Rb$_{2}$In$_{3}$ (space group I4/mmm) / HSE / formation energy per atom: -0.2 eV/atom
sodium lithium zinc selenide (NaLiZnSe2) (space group C2/m), (010)-oriented surface, t_film = 8.1 Å / HSE / avg. NN distance r$_{NN}$: 2.489 Å / z$_{max}$ − z$_{min}$ of the slab's atomic positions: 6.679 Å / closest atom–atom distance: 2.347 Å
Ga$_{3}$AlN$_{2}$As$_{2}$ (space group Cm), (010) facet, slab thickness = 8.9 Å / r²SCAN+SOC (remark: doubtful: it includes the strain energy of another functional's geometry) / surface energy γ: 0.0 J/m²
Ga$_{3}$AlSe$_{3}$S (space group P3m1), Te atom occupying a Se lattice site (site 6 of 6), substituted fraction x = 1/18 / HSE06+D3(BJ) / theoretical widest gap in the density of states around E$_{F}$: 1.778 eV / theoretical ε(lowest unoccupied) − ε(highest occupied): 1.778 eV
Ag2HgSiSe2Te2 (space group C2), neutral Se-on-Si antisite, 32-atom cell, from the pure elements / r²SCAN / ΔE$_{f}$: 2.2 eV
LaAgGa$_{2}$Al (space group I$\bar{4}$m2), (100) facet, slab thickness = 6.4 Å / SG4 / N(E) within ~0.2 eV of E$_{F}$: 0.566 states/eV per atom
CsKH2Br4 (space group I422) / vdW-DF3-opt2 / formation energy per atom: -1.2 eV/atom
CmPd$_{3}$ (space group Pm$\bar{3}$m), (111) facet, slab thickness = 4.7 Å / HSE (remark: not the ground state) / theoretical bandgap: 0.0 eV
La8Ag2Al (space group C2/m), (110) surface, 14.8 Å film / r²SCAN-L / theoretical bandgap: 0.0 eV
Cd$_{4}$HgS$_{2}$Se$_{3}$ (space group Cm) / GGA-PBEsol / lattice parameter c: 17.49 Å / calculated density: 5.856 g/cm^3 / avg. NN distance r$_{NN}$: 2.574 Å / mean bond length at the S site for 4-fold coordination: 2.553 Å
La$_{5}$GdPtMg$_{2}$ (space group Amm2) / PET-OMat-S (machine-learned potential) / θ$_{D}$ from the mean sound velocity: 162.7 K
ScPdGe (space group P31m), As atom occupying a Ge lattice site (next to 6 Pd and 3 Sc), substituted fraction x = 1/9 / r²SCAN / length of lattice vector a: 6.709 Å / lattice parameter c: 3.966 Å / avg. dopant–NN distance (9 neighbors): 2.694 Å / volume change per atom: 0.252 %
Sc4AgZn2Al (space group R-3m), neutral Sc-on-Al antisite, 32-atom cell, from the pure elements / r²SCAN / ΔE$_{f}$: 1.8 eV
Hf$_{3}$Ti$_{2}$In (space group Cmmm), (010) facet, slab thickness = 19.8 Å / r²SCAN+SOC (remark: doubtful: it includes the strain energy of another functional's geometry) / surface energy γ: 2.2 J/m²
Hf$_{4}$ZrRh (space group P4/mmm), (110) facet, slab thickness = 6.8 Å / PET-OMat-S (machine-learned potential) / surface energy γ: 1.5 J/m²
Ba$_{2}$RhNi (space group R3m) / HSE / net magnetic moment μ: 0.1 μB/atom
Hf$_{4}$ZrC$_{5}$ (space group I4/mmm), (110) facet, slab thickness = 9.2 Å / GGA-PBEsol / theoretical bandgap: 0.0 eV
RbLaSe$_{2}$ (space group R$\bar{3}$m), (11$\bar{2}$0) facet, slab thickness = 17.6 Å / optB88-vdW / theoretical direct band gap: 1.965 eV
LaRhSi2 (space group Cmcm), (001) surface, 6.3 Å film / SOGGA / N(E) within ~0.2 eV of E$_{F}$: 0.568 states/eV per atom
NaLiMnBr2Cl2 (space group Pm) / r²SCAN (remark: doubtful) / CBM effective mass: 2.03 m_0
HfZrTa2Se8 (space group C2/m), sheet, 2 layers / r²SCAN+D3(BJ) / WF: 5.0 eV
Hf$_{3}$Zr$_{2}$C$_{3}$N$_{2}$ (space group Cm), B atom occupying a C lattice site (site 3 of 3), substituted fraction x = 1/9 / SOGGA / N(E) within ~0.4 eV of E$_{F}$: 0.216 states/eV per atom
La$_{2}$Pd$_{4}$InSi$_{3}$ (space group P$\bar{4}$m2), Au atom occupying a Pd lattice site (site 3 of 3), substituted fraction x = 1/16 / WC (remark: doubtful: it includes the strain energy of another functional's geometry) / substitution energy E$_{sub}$: 0.5 eV
RhAl$_{8}$ (space group I4/mmm) / PBEsol+DMFT / largest lasting magnetic moment of any d shell in the paramagnetic regime: 0.050 μ_B / instantaneous d-shell moment (maximum over sites): 1.141 μ_B / m*/m$_{band}$: 1.015
Ti$_{6}$Al$_{7}$ (space group R$\bar{3}$m) / HSEsol / N(E) within ~0.4 eV of E$_{F}$: 0.378 states/eV per atom
ZrIr$_{5}$P (space group P4/mmm) / GGA-PBEsol / N(E) within ~0.4 eV of E$_{F}$: 0.588 states/eV per atom
InGaSb$_{2}$ (space group Pmn2$_{1}$) / HSE / theoretical bandgap: 0.4 eV [lab value: Ga0.5In0.5Sb (alloy, F-43m): band gap = 0.43 eV]
HfZrNb$_{3}$MoN$_{6}$ (space group Amm2) / r²SCAN / mean bond length at the Zr site for 6-fold coordination: 2.267 Å
CaSO$_{4}$ (space group I4$_{1}$/a), neutral vacancy on the S sublattice, 24-atom host supercell / r²SCAN / avg. 1NN radial relaxation around the defect (+ outward, − inward): -0.266 Å / displacement d$_{max}$ of the most displaced host atom: 1.149 Å
SrIn5 (space group P6/mmm) / r²SCAN / formation energy per atom: -0.3 eV/atom
Y2Ge3 (space group Immm) / LDA (remark: doubtful: it includes the strain energy of another functional's geometry) / formation energy per atom: -0.8 eV/atom
LaPt (space group Cmcm) / GAM / N(E) within ~0.2 eV of E$_{F}$: 0.821 states/eV per atom / average band velocity magnitude at E$_{F}$: 4.589 10⁵ m/s